Computed values

crystal & symmetry & case & method & remark & γ_surf [J m⁻²] \\
\hline
AlYMgGe₂(112̄0) surface & No. 156 & film thickness 8.5 Å & HSE06 & doubtful: it includes the strain energy of another functional's geometry & 1.04 \\